We ran ωB97M-V/C-PCM//B3LYP-D4 on the aqueous cleavage of the Si-N bond of Si(OH)3-NH2 (a cluster model of silicon nitride) by HF2⁻ (4 further explicit waters, etchant at 1 mol/L, associative path) (remark: this method missed its lab check; ωB97M-V's Si-N barriers are far below those from measured etch rates) and found that its overall free-energy barrier ΔG‡ (25 °C, largest climb from the reactants or any earlier minimum) is 28.8 kJ mol⁻¹ and its log10 of the Eyring rate constant per bond (s⁻¹) at 25 °C and 1 M etchant is 7.8.
We ran r2SCAN+rVV10 on a 6-atom Fe cluster on the bare AlN(10-10) surface (most stable horizontal arrangement) (remark: the flat form isn't level) and found that its closest Fe···Fe contact within the cluster is 2.21 Å, its shortest bond length to surface N is 1.90 Å, its total Bader charge of the cluster is 0.36 e, its Hirshfeld net spin population N↑ − N↓ of the cluster is 19.1 Bohr magnetons and its metal–support adhesion energy of the whole cluster, with the free cluster held in its adsorbed shape (positive if bound) is 9.75 eV.
We ran DFT-HSE06 on substitutional nitrogen (N_O) near the interface in an amorphous Al2O3-on-InGaZn4O7 stack, both layers amorphous (a-InGaZn4O7 side, 2.2 Å from interface 1, site with 4 Zn nearest neighbors) (remark: one site in one model) and found that its total spin moment in charge state +4 is 1 Bohr magnetons, its nearest-neighbour distance of the N atom (N–O), q = +4 is 1.326 Å, its IAO-based partial atomic charge on N at total charge +4 is -0.03 e and its highest Hirshfeld atomic spin density, on N, q = +4 is 0.56 Bohr magnetons.
When the reaction Hf(OiPr)2* + F* + iPrOH(g) → Hf(OiPr)3* + HF(g) at a top Hf atom (originally bonded to 6 F) on HfF4 (100) surface (periodic surface cell, 1.52 nm² in area) is calculated with RPBE//r2SCAN+rVV10 (remark: not checked against measurements; a state may be metastable), the ΔE_rxn for the ligand-uptake step is 1.64 eV.
When the band of the Ga-O stretch of O bonded to two Ga and In (mixed with the In-O stretch of O bonded to two Ga and In; one mode per cell) at the reacting site after the step O-GaMe2* + H2O → O-GaMe(OH)* + CH4 (earlier: GaMe3 binds at O-H and loses Me as CH4) on amorphous InGaZnO4 with a surface OH density of 6.9 nm⁻² (computational cell 1.2 nm² in area) is calculated with r2SCAN+rVV10 (remark: such values missed their lab check in r2SCAN+rVV10; one small patch, and a learned potential made the glass; the product may have lower forms), the harmonic vibrational frequency is 658 cm⁻¹ and the ν̃_harm with H replaced by ²H is 658 cm⁻¹.
We ran HSE06 on r2SCAN geometries on an In atom (bonded to 5 O; to 6 O without the defect; 2.35 Å from the defect) at an O vacancy (charge +2; the missing O was bonded to 2 In, 1 Ga and 1 Zn; nearest metals In at 2.3 Å, In at 2.5 Å, Ga at 2.5 Å, Zn at 2.5 Å and In at 3.3 Å) in a-InGaZnO (In:Ga:Zn = 1:2:1) (remark: such values missed their lab check, which had only other elements; a learned potential made the glass) and found that its C_Q(¹¹⁵In) is 325 MHz.
When a Zn atom (bonded to 4 O; 2.60 Å from the defect) at interstitial H (charge -1; as a hydroxyl; nearest metals Zn at 2.4 Å, Zn at 2.5 Å, Zn at 2.6 Å, Zn at 2.6 Å and Ga at 3.2 Å) in amorphous oxide of Ga and Zn in the atomic ratio 1:2 is calculated with DFT-r2SCAN (remark: not checked against measurements; a learned potential made the glass; metals trap two of the electrons, and in HSE06 such forms are almost never as stable as charge +1; includes a lasting rearrangement of the glass; without the cell's charged background, about 0.2 eV higher per unit of positive charge; with the core hole its sign may differ), the initial-state Zn 1s core-level shift (CLS) from the mean Zn binding energy in the defect-free film is -0.02 eV and the initial-state Zn 1s core-level shift (CLS) from the same atom's binding energy in the pristine structure is 0.54 eV.
We ran r2SCAN+rVV10 on SF6 on an otherwise clean Ni(111) surface (undissociated, 1.20 molecules/nm²) (remark: at best metastable, as a reacted form is lower in r2SCAN+rVV10) and found that its shortest nonbonded F···Ni distance between adsorbate F and surface Ni is 3.04 Å and its largest change in S-F bond length on adsorption is 0.006 Å.
We ran PBEsol ΔSCF on r2SCAN+rVV10 geometries on a Sb atom (in C8H23OSb2Si2; bonded to O and Sb, and to O of the surface) of the adsorbed product of the step O-Sb(OEt)2* + Sb(SiMe3)3 → O-Sb(OEt)(Sb(SiMe3)2)* + SiMe3(OEt) (earlier: Sb(OEt)3 binds at O-H and loses OEt as EtOH) on α-cristobalite SiO2 (101) with silanol number α_OH = 4.9 nm⁻² (single silanols) (adsorption density 0.61 nm⁻²) (remark: its lab check passed, but had no case like this; its calibration, in a metal, may not carry over; the product may have lower forms; less sure, as electrons probably drifted into a level that the hole pulls down) and found that its Sb 3d5/2 core-level binding energy (CLBE, from the surface's pre-adsorption vacuum level, aligned to one measured peak) is 535.43 eV.
We ran BEEF-vdW on rev-vdW-DF2 geometries on an ordered monolayer of the phosphonic acid C6H7O3P (R-PO(OH)2 → RPO3* + H2, R = phenyl) on pristine (111) facet of Al (packing density 4.84 molecules/nm², 2 per supercell) (remark: not checked against measurements; a thicker slab binds a little more weakly; the molecules pull a cation off the surface, and may etch it) and found that its ΔE_rxn per molecule (vs uncoated surface + gas, negative if favourable) is -3.87 eV.
We ran r2SCAN on HSE06 geometries on the In_Hf defect in ferroelectric orthorhombic hafnium(IV) oxide (charge 0, spin 1/2, about C1 symmetry, nucleus: Hf with 7 O at 2.04 to 2.22 Å, 2.04 Å from the atom with the most spin) (remark: a lower, rearranged state exists; the electron may be partly the host's own; the isotropic part lacks core polarization) and found that its Hf-177 isotropic HFCC is -22.8 MHz and its ¹⁷⁷Hf anisotropic hyperfine parameter b (A∥ = a + 2b) is 0.56 MHz.
We ran ωB97M-V/C-PCM//B3LYP-D4 on the aqueous cleavage of the Si-O bond of Si(OH)3-OSi(NH2)3 (a cluster model of silicon oxynitride) by HF2⁻ (3 further explicit waters, etchant at 1 mol/L, associative path) (remark: this method missed its lab check; the change with temperature is unreliable) and found that its log10 of the Eyring rate constant per bond (s⁻¹) at 80 °C and 1 M etchant is 4.9.
When a Ge vacancy near the SiO2/Si0.5Ge0.5(001) interface (Si0.5Ge0.5 strained to Si) (distance into Si0.5Ge0.5 from interface 2: 9.1 Å, first coordination shell of 2 Ge and 2 Si) is calculated with DFT-HSE06 (remark: one site in one model; one charge is only metastable; this method missed its lab check), the ε(-3/-4) − E_VBM, a-SiO2 is 5.99 eV and the thermodynamic transition level (-3/-4), energy below the conduction band minimum of amorphous SiO2 is 1.48 eV.
We ran r2SCAN+rVV10 on the ligand transfer F* + SiCl(CH3)3 → Cl* + SiF(CH3)3, which hands Cl to a top Hf atom (originally bonded to 6 F) on amorphous form of HfF4 (periodic surface cell, 1.39 nm² in area) (remark: not checked against measurements; one site of one small amorphous model) and found that its adsorption energy E_ads prior to reaction, with negative values for exothermic adsorption is -0.85 eV, its energy change of reaction, separated reactants to products after desorption is -0.21 eV, its reaction energy with products still adsorbed, relative to the separated reactants is -1.20 eV and its energy of the desorbed gaseous product relative to its adsorbed state is 0.99 eV.
When ClF3 on the bare (10-10) surface of wurtzite ZnO (undissociated, 0.75 molecules/nm²) is calculated with ωB97M-V//r2SCAN+rVV10 (remark: not checked against measurements; at best metastable, as a reacted form is lower in r2SCAN+rVV10), the adsorption energy, defined as E(adsorbate/surface) − E(surface) − E(free adsorbate) is -1.63 eV.
We ran B3LYP-D4/C-PCM on the intermediate in the aqueous cleavage of the Si-C bond of Si(OH)3-C6H5 (a cluster model of a low-k film, as made or after a plasma) by F⁻ (3 further explicit waters, etchant at 1 mol/L, associative path; at this point: adduct) and found that its silicon–carbon separation along the bond to the leaving group is 1.885 Å, its interatomic distance between Si and F in the new bond is 1.787 Å and its new bond–leaving group bond angle is 90 °.
We ran r2SCAN+rVV10 on an isolated Al adatom on single-layer hexagonal BN and found that its distance to the closest N atom at the energetically most favorable site is 2.69 Å, its perpendicular height over the clean surface's highest atom, in the most favorable site is 2.77 Å, its Bader charge q in the most favorable site is 0.11 e and its unsigned Hirshfeld spin moment of the adatom in its ground-state adsorption site is 0.75 Bohr magnetons.
When the Al(CH3)2Cl* → Al(CH3)2* + Cl* step on Al-terminated Al3Ti(110) at a N(CH3)2 precoverage of 3.6 nm⁻² (slab area 1.4 × 10⁻¹⁴ cm² per cell) is calculated with rev-vdW-DF2 (remark: this method missed its lab check on clean surfaces' barriers; the layer rearranges into a higher form than its reference, and a lower one may exist; it binds differently on the clean surface; the clean surface's value is doubtful), the E_TS(covered) − E_TS(clean), both relative to the gas phase is 0.93 eV.
When Hf0.5Zr0.5O2:Sc,Cl (Pbcn, Sc cation fraction 6.25%, Cl anion fraction 3.12%) (relaxed lattice parameters and positions (zero stress), one Hf15Zr15Sc2O62Cl2 SQS, no configurational averaging) is calculated with DFT-r2SCAN (remark: not checked against measurements), the relative energy with respect to the ferroelectric Pca2_1 phase is 14.4 meV per formula unit.
We ran binary-encounter-Bethe (BEB) theory on G0W0 levels//ωB97X-D3(BJ) on gaseous SnHEt (name: ethylhydridotin) (remark: this method missed its lab check) and found that its maximum of the total ionization cross section σ_ion(E) for electron collisions is 11.6 Å².
We ran DFT-PBEsol on in-plane migration of the substitutional Mn plus Ru-site vacancy pair along the Σ3 (112)[1-10] symmetric tilt boundary of RuAl with the CsCl structure (remark: not checked against measurements) and found that its ΔE_m ([1-10]) is 2.36 eV.
When a surface Cl atom (bonded to Si, and to Hf of the adsorbate; 0.9 Å below the adsorbate-free surface's top heavy atom) beside intact adsorbed Hf(NMe2)4 on Si0.5Ge0.5(100)-2×1 with 1 ML of Cl (one on every dimer atom) (adsorption density 0.82 nm⁻²) is calculated with r2SCAN ΔSCF on r2SCAN+rVV10 geometries (remark: its lab check passed, but had no case like this; one random arrangement of the alloy; at best metastable, as a reacted form is lower), the Cl 2p3/2 core-level binding energy (CLBE, from the surface's pre-adsorption vacuum level, aligned to one measured peak) is 204.33 eV.
We ran DFT-HSE06 on interstitial O near the interface of amorphous ZrO2 on amorphous SiO2 (0.8 Å into the amorphous ZrO2 from interface 1, bonded to 2 O at charge +2, bonded to 3 Zr at charge -2) (remark: one site in one model; a metastable level; the defect moves or rebonds away from this site; not converged with the cell's size; its depth differs with its charge; this method missed its lab check) and found that its ε(0/-1) − E_VBM, a-ZrO2 is 2.26 eV, its thermodynamic transition level (0/-1), energy below the conduction band minimum of amorphous ZrO2 is 2.81 eV, its ε(0/-1) − E_VBM, a-SiO2 is 2.95 eV, its thermodynamic transition level (0/-1), energy below the conduction band minimum of amorphous SiO2 is 4.52 eV, its ε(-1/-2) − E_VBM, a-ZrO2 is 1.17 eV and its thermodynamic transition level (-1/-2), energy below the conduction band minimum of amorphous ZrO2 is 3.89 eV.
We ran DFT-PBEsol on zb-Zn0.67Mg0.33O:Ga with Ga on 4.17% of cation sites and compensating cation vacancies on 2.08% (relaxed lattice parameters and positions (zero stress), one Zn29Mg16Ga2O48 SQS, no configurational averaging) (remark: not checked against measurements) and found that its E − E_wz is 31.0 meV per formula unit.
When the reaction Al(iPr-amd)I2* → AlI2* + iPr-amd* on Al/Cu-terminated θ-CuAl2(101) (iPr-amd: N,N'-diisopropylacetamidinate) is calculated with harmonic transition-state theory on RPBE//rev-vdW-DF2 (remark: the reactant is unbound in this method, so this means little), the log10 of the forward rate constant in s⁻¹ at 200 °C is 10.4, the log10 of the forward rate constant in s⁻¹ at 300 °C is 10.9 and the log10 of the forward rate constant in s⁻¹ at 400 °C is 11.2.
When a periodic stack of TiO2 and ZrO2 (101) layers sharing one rutile lattice (stacking: 3/1 cation planes, applied stress: none, space group: P21/c, reference axes: ideal rutile cell) is calculated with DFT-PBEsol (remark: not checked against measurements; the rutile cell can't hold a distortion that may lower it), the a is 4.651 Å, the lattice parameter b is 4.663 Å, the c-axis lattice constant is 3.021 Å, the V/Z is 32.76 Å³ and the maximum absolute deviation of the lattice angles α, β, γ from 90° is 0.2 °.
When the H3O⁺-promoted hydrolysis of the Si–N bond of the Si3N4 model cluster SiF3-N(SiH3)2 in water (microsolvated by 6 extra waters, 1 mol/L etchant, associative route) is calculated with PBE0-D3(BJ)/SMD//B3LYP-D4 (remark: this method missed its lab check; probably too high, as the hydronium must stay beside the bond), the complexation free energy at 25 °C (reactant complex minus separated reactants) is 35.2 kJ mol⁻¹, the relative Gibbs energy of TS1 (Si-O formation, 25 °C, separated reactants taken as zero) is 42.6 kJ mol⁻¹, the ΔG(INT1, adduct) at 25 °C relative to separated reactants is 25.1 kJ mol⁻¹, the G_rel of intermediate 2 (adduct, 25 °C, reference: reactants at infinite separation) is 26.1 kJ mol⁻¹, the ΔG‡ for H transfer via TS3 measured from the separated reactants at 25 °C is 32.9 kJ mol⁻¹ and the ΔG(separated reactants → adduct IM3) at 25 °C is 15.6 kJ mol⁻¹.
When the reaction CH3CH2OH* → CH3CHOH* + H* on Mo(110) precovered with 1.1 PhMe per nm² (1.75 nm² cell) is calculated with harmonic transition-state theory on optB88-vdW//rev-vdW-DF2 (remark: the same calculation in rev-vdW-DF2 missed its lab check on clean surfaces' barriers), the log10 of the forward rate constant in s⁻¹ at 200 °C is 5.7, the log10 of the forward rate constant in s⁻¹ at 300 °C is 6.9, the log10 of the forward rate constant in s⁻¹ at 400 °C is 7.7 and the log₁₀(k_−1/s⁻¹), reverse step, per site with θ = 1 for each reacting adsorbate, T = 300 °C is 2.8.
When the Ta_Al defect in ordered AlSb0.5As0.5 (space group P-4m2, #115) (atomically ordered alloy) is calculated with r2SCAN+rVV10 with HSE06 band edges (remark: a charge may not be stable), the highest stable defect charge state is 2 e.
When the reaction W-O + H2S → W-SH + H-O of one molecule with one W-O bond in amorphous WO3 (at one 1.94 Å bond picked for a low transition state, with the attacked W bonded to 5 O, and the leaving O to 2 W at an angle of 105° to the bond, before the molecule comes) is calculated with r2SCAN+rVV10 (remark: a learned potential made the glass; its cells are open ones, with large voids), the partial charge of the attacked tungsten from Bader analysis is 3.02 e and the Bader charge on the leaving O atom is -1.04 e.
When the reaction Bi (adatom) + Si (top layer) → Bi (top layer) + Si (adatom) (incorporation of an adatom) on biaxially strained (−3.0%) clean Si(001)-(2×1) (slab model with a 2.22 nm² lateral cell) is calculated with rev-vdW-DF2//r2SCAN+rVV10 (remark: not checked against measurements), the E_incorp (negative if energetically favourable) is -0.18 eV.
We ran LAK on r2SCAN geometries on an O atom (bonded to 1 In and 2 Ga; 3.75 Å from the defect) at an O vacancy (charge +2; the missing O was bonded to 3 Ga; nearest metals Ga at 2.2 Å, Ga at 2.3 Å, Ga at 2.3 Å, Ga at 3.4 Å and In at 3.4 Å) in amorphous oxide of In and Ga in the atomic ratio 1:5 (remark: such values missed their lab check; a learned potential made the glass) and found that its oxygen-17 quadrupolar coupling C_Q is 5.62 MHz.